Computed values

formula	space group	case	method	remark	⁶⁹Ga isotropic hyperfine coupling [MHz]	⁶⁹Ga anisotropic hyperfine parameter b (A∥ = a + 2b) [MHz]
wurtzite GaN	P63mc	Mn on Ga's site next to interstitial Li, charge +1, spin 2, about C1 symmetry, nucleus: Ga with 4 N at 1.88 to 2.00 Å and 1 Li at 2.33 Å, 3.39 Å from the atom with the most spin	PBEsol on HSE06 geometries	the isotropic part lacks core polarization	29.5	1.71
beta-gallium oxide	C2/m	Li_Ga-H_i pair, charge 0, spin 1/2, on the Ga site with 4 O at a mean 1.84 Å, about C1 symmetry, nucleus: Ga with 4 O at 1.82 to 1.86 Å, 3.3 Å from the atom with the most spin	DFT-HSE06	the isotropic part lacks core polarization	-16.1	0.48
zinc-blende gallium arsenide	-	B_Ga-V_As pair, charge 0, spin 1/2, about Cs symmetry, nucleus: Ga with 4 As at 2.45 to 2.49 Å, 3.92 Å from the atom with the most spin, mean of 2 alike	r²SCAN on HSE06 geometries	this charge is never the stable one; the isotropic part lacks core polarization; in a test radical the isotropic part was over 25% off the all-electron value	52.7	1.39
zinc-blende gallium phosphide	-	Mg_Ga-V_P pair, charge +1, spin 1/2, about C3v symmetry, nucleus: Ga with 4 P at 2.36 to 2.39 Å, 3.67 Å from the atom with the most spin, mean of 3 alike	r²SCAN on HSE06 geometries	this charge is never the stable one; the isotropic part lacks core polarization; in a test radical the isotropic part was over 25% off the all-electron value	11.8	1.75